Within r2SCAN+rVV10, SrMnGe [P4/nmm] is found to have a net magnetization of 0.0 μ_B/atom. Within r2SCAN, NiHf₃As₇ [Pnma] is found to have a net magnetization of 0.0 μ_B/atom.